DFT results

The F_O defect (site 2 of 3) in Hf2SrBaO6 (Imm2) (16.7% F doping) was studied in vdW-DF-C09 (remark: doubtful), where its net μ_spin per cell equals 0.042 Bohr magnetons and its maximum site-projected spin moment equals 0.016 Bohr magnetons. The N_O defect in ZrO2 (Ccce) (25% N doping, -3.6% biaxial strain in the (110) plane) was studied in PBE0 (remark: doubtful), where its net μ_spin per cell equals 0.001 Bohr magnetons and its maximum site-projected spin moment equals 0.000 Bohr magnetons. Within r2SCAN, the Ga_Si defect (site 1 of 2) in ScSi2NbO8 (I-4m2) (1 in every 6 substituted) (remark: doubtful: the moment doesn't fit the electron count, so bands are partly filled on this k-mesh) is found to have a net μ_spin per cell of 0.777 Bohr magnetons and a maximum site-projected spin moment of 0.058 Bohr magnetons. Within PBE, the V_Bi[0] defect in a sheet of Bi2Te3 (cell size N_atoms = 35) is found to have a net μ_spin per cell of 1 Bohr magnetons and a maximum site-projected spin moment of 0.266 Bohr magnetons.